Simulation summary

TiW2Mn (P4/nmm), Mo substituting for Mn, 25% Mo / DFT-LDA / density of states within about 0.4 eV of the Fermi level 0.666 states/eV per atom
La3Pt3Ge (P-1) / MS0 / density of states within about 0.4 eV of the Fermi level 0.695 states/eV per atom
Mg14YSn (P-6m2), neutral V(Mg) (next to 10 Mg and 2 Sn), cell size N_atoms = 32 / HSE06 hybrid DFT / density of states within about 0.4 eV of the Fermi level 0.440 states/eV per atom
SrPtGa (P-6m2), Cd substituting for Ga, 1 in 8 / SCAN / density of states within about 0.4 eV of the Fermi level 0.537 states/eV per atom
rock-salt ZrC, Mn(Zr), 1 out of 16 / optB88-vdW / density of states within about 0.4 eV of the Fermi level 0.172 states/eV per atom / spin polarisation near the Fermi level 0.30 % / net spin moment of the cell 2.794 μB / largest spin moment on one atom 2.590 μB
Ca4Bi2Sb (I-42d) / DFT (PBEsol) / density of states within about 0.4 eV of the Fermi level 0.587 states/eV per atom
HfTa2MoC4 (I-4m2) / HSE06 hybrid DFT / density of states within about 0.4 eV of the Fermi level 0.310 states/eV per atom
HfTi4S10 (P-3m1), neutral V(S) (site 2 of 5), cell size N_atoms = 60 / rVV10 / density of states within about 0.4 eV of the Fermi level 0.374 states/eV per atom
Sc2Se (P-3m1), neutral O(i), cell size N_atoms = 27 / HSE06 hybrid DFT / density of states within about 0.4 eV of the Fermi level 0.711 states/eV per atom
Ti3Co5 (Pbam), neutral V(Ti) (10-fold site), cell size N_atoms = 32 / r2SCAN meta-GGA (remark: doubtful) / density of states within about 0.4 eV of the Fermi level 0.677 states/eV per atom / spin polarisation near the Fermi level -7.19 % / largest spin moment on one atom 2.150 μB
UO2 (Fm-3m), neutral O vacancy, 24-atom cell / SCAN+rVV10 (remark: doubtful) / density of states within about 0.4 eV of the Fermi level 1.480 states/eV per atom / spin polarisation near the Fermi level 91.18 %
LaCoAl (Pbcm), Ir(Co), 1 out of 8 / DFT (PBEsol) / density of states within about 0.4 eV of the Fermi level 0.755 states/eV per atom
Ti3V3C5N (P4/mmm), P(C) (site 3 of 3), 1 out of 20 / r2SCAN meta-GGA (remark: doubtful: the cells may be in different spin or electronic states, so their differences needn't come from the stated change) / density of states within about 0.4 eV of the Fermi level 0.426 states/eV per atom / spin polarisation near the Fermi level 14.47 % / net spin moment of the cell 2.892 μB / largest spin moment on one atom 1.241 μB
Ni4AuS8 (F-43m) / MS1 / density of states within about 0.4 eV of the Fermi level 0.491 states/eV per atom
Ti4VGe3 (I4/mcm) / r2SCAN meta-GGA / density of states within about 0.4 eV of the Fermi level 0.779 states/eV per atom
MgRuAs (Pnma), Sn(As), 1 out of 8 / r2SCAN-L / density of states within about 0.4 eV of the Fermi level 0.430 states/eV per atom